yttrium gallium bromide (Y$_{3}$GaBr$_{3}$) (space group #221)
functional: DFT-r2SCAN
bulk resistivity at room temperature: 33.7 μΩ-cm

T2-Ta5SiB2 (space group I4/mcm)
functional: DFT-r2SCAN
theoretical band gap E$_{g}$: 0.00 eV

Ti2NiBe3 (space group R-3m)
functional: DFT-r2SCAN
largest local moment: 0.74 μB
μ$_{0M}$: 0.35 T
unsigned degree of spin polarisation at E$_{F}$: 28 %
ferromagnetic stabilization energy relative to the lowest competing magnetic order: 32 meV per magnetic atom

SiICl (space group #11)
functional: r²SCAN+rVV10
total magnetic moment per atom: 0.00 μ_B/atom

NaIn4Pb3 (space group P-6m2)
functional: anisotropic Eliashberg theory in PBEsol
T$_{c}$ (aniso. Eliashberg): 5.3 K

Sr$_{2}$C$_{7}$P (space group #2), wavelength: 633, thickness: 10
functional: DFT-r2SCAN
CIELAB a*: -1
b*: -17
metric chroma (C*): 17
flat-surface solar absorptance: 63 %
visible light transmittance of a film 10 nm thick: 84 %
width of the energy window where the principal components of Re ε differ in sign: 1.36 eV

CaZn$_{5}$ intermetallic (space group #191)
functional: DFT-r2SCAN
ρ$_{ph}$(300 K) along the best-conducting direction (r2SCAN): 9.42 μΩ-cm
ρ$_{max}$/ρ$_{min}$ over crystal directions in r2SCAN: 1.52
phonon-limited electrical resistivity at 77 K from the Ziman formula: 2.24 μΩ-cm
phonon-limited (1/ρ)(dρ/dT) at T = 300 K from r2SCAN: 0.35 % per K
τ$_{Drude}$ (300 K, r2SCAN): 10.1 fs
plasma energy ħω_p (r2SCAN): 6.30 eV

sodium molybdenum selenide (Na$_{2}$MoSe$_{4}$) (space group #121)
functional: DFT-r2SCAN
crystallographic density D$_{x}$: 3.65 g/cm^3
signed distance to the hull of all other phases (positive above): 105 meV/atom
cohesive energy: 3.34 eV atom⁻¹

InS (space group R3m)
functional: r²SCAN+rVV10
total magnetic moment per atom: 0.00 μ_B/atom

calcium ruthenium silicide (CaRuSi) (space group #129)
functional: r²SCAN+rVV10
crystallographic density D$_{x}$: 4.74 g/cm^3
signed distance to the hull of all other phases (positive above): -60 meV/atom
cohesive energy: 5.28 eV atom⁻¹
electronic density of states at the Fermi level N(E$_{F}$): 0.33 per eV per atom

Zr2Zn (space group I4/mmm)
functional: DFT-r2SCAN
bulk resistivity at room temperature: 52.2 μΩ-cm

Na$_{2}$NO$_{4}$H (space group #1)
functional: r²SCAN+rVV10
total magnetic moment per atom: 0.00 μ_B/atom

cesium potassium molybdenum sulfide (CsKMo$_{2}$S$_{6}$) (space group #1)
functional: DFT-r2SCAN
crystallographic density D$_{x}$: 3.24 g/cm^3
signed distance to the hull of all other phases (positive above): 91 meV/atom
cohesive energy: 4.06 eV atom⁻¹

calcium palladium silicide (CaPd$_{2}$Si$_{2}$) (space group #139)
functional: DFT-r2SCAN
width of the energy window where the principal components of Re ε differ in sign: 0.00 eV
CIELAB L*: 81
smallest eigenvalue of the plasma frequency tensor: 5.19 eV
localised surface plasmon Q factor (−ε$_{1}$/ε$_{2}$) for 800 nm light: 0.81
R at 800 nm: 70 %
visible light transmittance of a film 10 nm thick: 44 %

TiRuGe (space group Ima2)
functional: DFT-r2SCAN
width of the energy window where the principal components of Re ε differ in sign: 0.00 eV
metric chroma (C*): 1
CIELAB L*: 80
CIELAB a*: 1
b*: -1
smallest eigenvalue of the plasma frequency tensor: 1.24 eV

AlNb$_{12}$Ge$_{2}$Sb (space group #202)
functional: linear response in r²SCAN
r2SCAN electron-phonon coupling strength: 1.79